{"compound": "tetragonal Ba3Rh2O7", "space_group": "I4/mmm, No. 139", "method": "r²SCAN", "real permittivity ε′ at 633 nm": 4.8, "absorptive part ε2 of the complex permittivity for 633 nm light": 4.5}
{"compound": "tetragonal MnPd6Bi", "space_group": "P4/mmm, No. 123", "method": "r²SCAN", "d ln M/d ln V": 0.17, "bulk modulus −V(∂P/∂V) [GPa]": 151}
{"compound": "cubic ScRhIrZn", "space_group": "F-43m, No. 216", "method": "r²SCAN", "shortest Rh–Zn distance [Å]": 2.69, "shortest Sc–Ir distance [Å]": 2.69, "shortest Sc–Rh distance [Å]": 2.69}
{"compound": "tetragonal La3Pd2Si2N3", "space_group": "I4/mmm, No. 139", "method": "r²SCAN", "average partial charge on lanthanum by Bader partitioning [e]": 1.75, "average partial charge on palladium by Bader partitioning [e]": -0.79, "average partial charge on silicon by Bader partitioning [e]": 1.19, "average partial charge on nitrogen by Bader partitioning [e]": -2.01}
{"compound": "alpha-PbO2-type CaCl2", "method": "r2SCAN+rVV10", "E(VB) − E(VB−1) [eV]": 0.00}
{"compound": "rhombohedral C12H28Br12Cu6N4Pb", "space_group": "R-3, No. 148", "method": "r2SCAN+rVV10", "heat of formation [eV atom⁻¹]": -0.29}
{"compound": "tetragonal Cr4Mn5Al", "space_group": "P4/mmm, No. 123", "method": "r²SCAN", "shortest Cr–Mn distance [Å]": 2.60, "shortest Mn–Al distance [Å]": 2.67}
{"compound": "tetragonal CaZrTaIr2", "space_group": "I-4m2, No. 119", "method": "r²SCAN", "real permittivity ε′ at 633 nm": 2.9, "absorptive part ε2 of the complex permittivity for 633 nm light": 13}
{"compound": "tetragonal Ca2Ag3Zn4Al", "space_group": "P-4m2, No. 115", "method": "r²SCAN", "Ca 3d PDOS at EF (states/eV/Ca atom)": 0.61, "Ag 4d PDOS at EF (states/eV/Ag atom)": 0.047, "Zn 3d PDOS at EF (states/eV/Zn atom)": 0.007, "Al 3p PDOS at EF (states/eV/Al atom)": 0.75}
{"compound": "orthorhombic Mn5Si", "space_group": "Amm2, No. 38", "method": "r²SCAN", "intraband plasma frequency [eV]": 3.48, "vF,rms [×10⁵ m/s]": 3.52, "λ × ρ0 [×10⁻¹⁶ Ω m²]": 15.2, "plasma frequency along the direction where it is lowest [eV]": 2.70, "largest principal value of ωp [eV]": 3.89, "resistivity scaling figure of merit ρλ for the best axis [×10⁻¹⁶ Ω m²]": 12.5}
{"compound": "Ca2MnN3", "space_group": "P-1", "method": "r²SCAN", "bulk elastic modulus [GPa]": 106}
{"compound": "tetragonal Na2CoP2O7", "method": "r2SCAN+U", "me* [m₀]": 27.00}
{"compound": "tetragonal ScAgAu", "space_group": "I4mm, No. 107", "method": "r²SCAN", "atomic volume [Å³ per atom]": 18.4}
{"compound": "hexagonal HoOs2", "space_group": "P63/mmc, No. 194", "method": "r²SCAN", "L* (CIELAB colour)": 83, "redness (a*)": 1, "b*": 4, "C*ab": 5}
{"compound": "Na2AgYBr6", "space_group": "R3", "method": "r2SCAN+rVV10", "average QTAIM atomic volume of Na [Å³]": 9.5, "average QTAIM atomic volume of Ag [Å³]": 20.6, "average QTAIM atomic volume of Y [Å³]": 14.8, "average QTAIM atomic volume of Br [Å³]": 39.2}
{"compound": "Ti(SO4)2·2H2O", "space_group": "P21/c", "method": "r2SCAN+rVV10", "density-of-states mass md* for holes [m₀]": 5.6, "effective valence band density of states (300 K) [cm⁻³]": 3.3e+20, "E(VB) − E(VB−1) [eV]": 0.00}